First-principles data

crystal, symmetry, system, functional, result
ordered In₀.₅Al₀.₅As₀.₅Sb₀.₅, No. 156, "ε_[11-20] = -0.5%, uniaxial", PET-OMat-S+D3(BJ) (machine-learned potential), min. optical phonon freq. at Γ (imag. as negative) 34.25 cm^-1
Zn₂SnSe₂Te, No. 156, P = 1.5 GPa, vdW-DF2, calculated band-gap energy 0.2 eV